Computed values

Ni2MoO5 (space group Cc) by r²SCAN+U → average volume per atom 10.8 Å³/atom
NaTiHg (space group P21/c) by r²SCAN → average volume per atom 22.4 Å³/atom
monoclinic MgMn2Rh2P4 (space group No. 11) by r²SCAN (remark: the magnetic order is undecided) → magnetic moment 0.40 μB per atom
trigonal Na26Al2P6Te7 (space group No. 147) by diffusion Monte Carlo on cohesion (with LDA's fixed nodes) → E_coh (DMC) 2.56 eV per atom
tetragonal β-bismuth oxide by r²SCAN → ρ_calc 8.91 g/cc, energy relative to the most stable decomposition products 8 meV atom⁻¹, atomization energy per atom 3.89 eV per atom [expt.: density 9.14 g/cm³ (β, tetragonal); Bi2O3 (P21/c): cohesive energy 3.61 eV per atom (heats of formation)]
monoclinic Ca5Bi6NiO12Cl6 (space group No. 6) by HSE06 → theoretical bandgap 3.67 eV
hexagonal Sr2HfVC2N2 (space group No. 194) by r²SCAN → magnetic moment 0.00 μB per atom
hexagonal MnHfO3 (space group No. 185) by r²SCAN+U → modulus of rigidity (G) 62 GPa, Young's modulus E 166 GPa
FeGaGe2 (space group P-3m1) by r²SCAN → magnetic moment 0.00 μB per atom
monoclinic Ta2MoN5 (space group No. 5) by r²SCAN → average volume per atom 12.4 Å³/atom
Cs2HgSnTe4 (space group I-42m) by r²SCAN+rVV10 → average volume per atom 38.8 Å³/atom
monoclinic Cr4Sb2P3 (space group No. 12) by r²SCAN+rVV10 → formation energy -0.30 eV per atom